First-principles data

GGA-PBEsol run on Pb₅HgTe₆ (C2/m, no. 12), Br_Te defect (site 1 of 2), 1 of 24 replaced (remark: doubtful) finished: substitution energy = -1.01 eV
MACE-MPA-0 (machine-learned potential) run on Hf₅Mn₄Ga (P4/mmm, no. 123) finished: lowest optical phonon frequency at Γ (imaginary shown as negative) = 44.05 cm^-1
HSE run on BaTiO₃ (C2/m, no. 12) finished: calculated band gap = 5.42 eV [measured: BaTiO3 (tetragonal, P4mm): band gap = 3.3 eV]
r²SCAN+D3(BJ) run on TiVO4 (C2221), (110) surface, 4.6 Å film finished: largest atomic spin magnetic moment = 0.799 μB
HISS run on NaGeBiTe₃ (P3m1, no. 156), (112̄0) facet, 10.8 Å thick film finished: ionization potential = 5.18 eV
r²SCAN run on YV₂Al₄ (I4/mmm, no. 139) finished: density of states within about 0.2 eV of the Fermi energy = 0.533 states/eV per atom
r²SCAN-L run on YPtAu₂ (I4̄m2, no. 119), neutral Pt_Y defect, 36-atom simulation cell finished: density of states within about 0.4 eV of the Fermi energy = 0.380 states/eV per atom
r²SCAN run on SnGe₁₄C (P3m1, no. 156), neutral v_Ge defect (site 13 of 14), 48-atom supercell, elemental reference states finished: defect formation enthalpy ΔHf = 1.26 eV
rev-vdW-DF2 run on Ca₃In₄Ge₂ (P31m, no. 157), Pb_In defect (12-fold site), 1 of 12 replaced (remark: doubtful: it includes the strain energy of another functional's geometry) finished: substitution energy = 0.41 eV
HSE run on Ti₂TaNbC₃ (R3m, no. 160), neutral v_Ta defect, 28-atom supercell, elemental reference states (remark: doubtful: it includes the strain energy of another functional's geometry) finished: defect formation enthalpy ΔHf = 6.27 eV
PET-OMAD-S+D3(BJ) (machine-learned potential) run on AlIn₂GaTeSeS₂ (Pm, no. 6) finished: heat of formation = -0.49 eV/atom
GGA-PBEsol run on WCo₇Rh (Imm2, no. 44) finished: volume = 11.2 Å^3/atom
HSE run on Sr2OI2 (Ibam), Te substituting for I, 1 in 12 finished: unit-cell edge length a = 7.641 Å, b = 13.02 Å, length of lattice vector c = 6.494 Å, average bond length at the dopant site (10 nearest neighbors) = 3.725 Å, per-atom volume change ΔV/V0 = -0.140 %
r²SCAN run on TiNbAlC (P3̄m1, no. 164), W_Ti defect, 1 of 8 replaced (remark: doubtful) finished: substitution energy = 0.91 eV
r²SCAN+SOC run on HfTiCu₃ (P4/nmm, no. 129) finished: density of states within about 0.2 eV of the Fermi energy = 0.471 states/eV per atom
HISS run on CaPdIn₅ (P4/mmm, no. 123), neutral v_Pd defect, 28-atom simulation cell finished: density of states within about 0.4 eV of the Fermi energy = 0.308 states/eV per atom
HSEsol run on Sn₂Ge₂S₃Se₅ (Pm, no. 6), atomically thin sheet, 3-layer finished: calculated direct gap Eg,dir = 1.018 eV
r²SCAN+SOC run on V3GaN (Cmcm), neutral Ga-on-V antisite (site 2 of 2), 30-atom cell finished: density of states within about 0.4 eV of the Fermi energy = 0.665 states/eV per atom
HSEsol run on CoTeI (C2/m, no. 12), atomically thin sheet, 3-layer finished: calculated direct gap Eg,dir = 1.397 eV
r²SCAN+SOC run on Sc3In5 (Cmmm), neutral In vacancy (site 1 of 3), 32-atom cell, Sc-rich finished: defect formation enthalpy ΔHf = 0.15 eV
GGA-PBEsol run on MgLaAu₄Zn₂ (R3̄m, no. 166), (101̄0) facet, 5.1 Å thick film finished: work function = 3.85 eV
HSEsol run on La₂Ni₄SbAs₃ (P4̄m2, no. 115) finished: density of states within about 0.4 eV of the Fermi energy = 0.381 states/eV per atom
GGA-PBEsol run on ScMnFe₂C (P4/mmm, no. 123) finished: density of states within about 0.4 eV of the Fermi energy = 0.956 states/eV per atom, largest atomic spin magnetic moment = 1.478 μB
HSE run on Ba₂Sc₂O₅ (Pbam, no. 55), Pb_Ba defect, 1 of 8 replaced finished: calculated largest spacing between adjacent energy levels near the Fermi level = 3.938 eV, calculated gap between the highest occupied and lowest unoccupied levels = 3.938 eV